| crystal | system | method | remark | result |
|---|---|---|---|---|
| amorphous HfO2 surface bearing 6.7 OH groups per nm² | reaction Mo(NMe2)4 → Mo(NMe2)3* + NMe2* (Mo(NMe2)4 = tetrakis(dimethylamido)molybdenum), simulation cell cross-section 1.19 nm² | rev-vdW-DF2//r²SCAN+rVV10 | not checked against measurements; one patch of a glass that a learned potential made; other bonds change too | energy change from isolated reactants to adsorbed products, surface annealed 0.14 eV |
| TiN(111) + 1 ML O (next-layer N sites) + 1/3 ML H (on O) | reaction Ru(C6H6)(chd) → C12H13Ru* + H* (by C-H scission; Ru(C6H6)(chd) = (benzene)(1,3-cyclohexadiene)ruthenium), simulation cell cross-section 0.93 nm² | rev-vdW-DF2//r²SCAN+rVV10 | not checked against measurements; other bonds change too | ΔEr for forming the adsorbed products from the non-interacting reactants 1.07 eV |